At the DFT-PBEsol level, Ba2TlNbO6 (space group C2/m) shows an energy relative to the I4/m structure of 0.070 meV/atom.